Rb2CrCl4 (I4/mmm) was studied in r2SCAN+U+rVV10, where its bulk over shear modulus equals 2.59, its longitudinal sound speed equals 3.53 km/s, its transverse sound speed equals 1.78 km/s, its mean sound speed equals 2.00 km/s, its Debye temperature equals 195 K and its minimum lattice thermal conductivity equals 0.43 W/(m K). monoclinic C7H5O2I (P2_1, #4) was studied in r2SCAN+rVV10, where its bulk over shear modulus equals 2.70, its longitudinal sound speed equals 2.98 km/s, its transverse sound speed equals 1.48 km/s, its mean sound speed equals 1.67 km/s, its Debye temperature equals 220 K and its minimum lattice thermal conductivity equals 0.65 W/(m K). Within r²SCAN, Ba12RhAu6 (R-3) (remark: metallic, and in good metals electrons carry most of the heat) is found to have a bulk over shear modulus of 2.56, a longitudinal sound speed of 2.29 km/s, a transverse sound speed of 1.16 km/s, a mean sound speed of 1.30 km/s, a Debye temperature of 111 K and a minimum lattice thermal conductivity of 0.21 W/(m K). Within r²SCAN, tetragonal Ir6FeMn (P4/mmm, #123) (remark: metallic, and in good metals electrons carry most of the heat) is found to have a bulk over shear modulus of 1.80, a longitudinal sound speed of 5.20 km/s, a transverse sound speed of 2.94 km/s, a mean sound speed of 3.27 km/s, a Debye temperature of 405 K and a minimum lattice thermal conductivity of 1.1 W/(m K).